First-principles data

The Ga–Ti complex (GaZr–TiZr) in m-ZrO2 (net charge -1 e) was studied in r²SCAN (remark: such values missed their lab check, which had only other elements), where its initial-state Zr 3d binding-energy shift from the perfect crystal (one atom 2.9 Å from the defect's centre) equals -0.20 eV, its initial-state Zr 3d binding-energy shift from the perfect crystal (one atom 4.8 Å from the defect's centre) equals -0.28 eV and its initial-state Zr 3d binding-energy shift from the perfect crystal (one atom 5.5 Å from the defect's centre) equals -0.32 eV. Al on Hf's site next to Si on Hf's site in HfZrO4 (Pc) (polar orthorhombic phase, Hf and Zr in alternate (001) planes, charge -1) was studied in r²SCAN (remark: such values missed their lab check, which had only other elements), where its initial-state Zr 3d binding-energy shift from the perfect crystal (one atom 3.0 Å from the defect's centre) equals -0.01 eV, its initial-state Zr 3d binding-energy shift from the perfect crystal (one atom 4.3 Å from the defect's centre) equals -0.11 eV and its initial-state Hf 4f binding-energy shift from the perfect crystal (one atom 5.9 Å from the defect's centre) equals -0.45 eV.